Calculated properties

low-density amorphous InGaZnO4 (5.53 g/cm³), O atom (bonded to 4 In; 3.16 Å from the defect) at an O vacancy holding two H (charge 0; as two H on metals; the missing O was bonded to 2 In and 2 Zn; nearest metals In at 2.0 Å, Zn at 2.2 Å, In at 2.3 Å, Zn at 2.5 Å and Zn at 3.5 Å) by HSE06 on r2SCAN geometries (remark: such values missed their lab check; a learned potential made the glass; the sign means little, as η is near 1) -> ¹⁷O quadrupolar coupling constant C_Q -1.61 MHz